Simulation summary

We ran LDA on Cu2Te in Cmcm and found that its average DOS within approximately ±0.2 eV of the Fermi level is 0.424 states/eV per atom.

When Al6ZnMgEu2 in C222 (biaxially strained by +1.5% in the (100) plane) is calculated with HSE, the theoretical Eg is 0.0 eV.

When C2H6Se6 in P21/c is calculated with r2SCAN+D3(BJ)+SOC, the orientationally averaged effective hole mass (harmonic average) is 2.065 mₑ.

We ran r²SCAN on Sr2CoGe in R3m (+1% uniaxial strain along [0001]) and found that its average DOS within approximately ±0.2 eV of the Fermi level is 0.994 states/eV per atom, its strain energy Es is 0.375 meV/atom and its stress along the uniaxial loading direction (positive for tension) is 0.415 GPa.